| Crystal | Symmetry | Theory | Remark | Electron effective mass [m_e] |
|---|---|---|---|---|
| C16H16N2O4 | P-1 | HSE06+D3(BJ) | doubtful | 3.74 |